Computed values

Within r2SCAN+rVV10, Cu2(NO3)4·5H2O in C2/c, #15 is found to have a computed smallest direct gap of 1.61 eV. Within HSE, GeSe3Si in C2/m, #12 is found to have a computed smallest direct gap of 1.57 eV and a bandgap calculated with spin–orbit coupling (SOC) of 1.53 eV. Li3Lu(BO3)2 in P21/c was studied in HSE, where its computed smallest direct gap equals 6.88 eV and its bandgap calculated with spin–orbit coupling (SOC) equals 6.53 eV. KLaPuCl6 in P-31c was studied in HSE, where its computed smallest direct gap equals 1.61 eV.